[r²SCAN] BaSiF₆(110) slab in No. 225, 9.0 Å film: ionization energy = 7.57 eV
[SG4] KICl₂(001) slab in No. 15, 8.7 Å film: ionization energy = 6.27 eV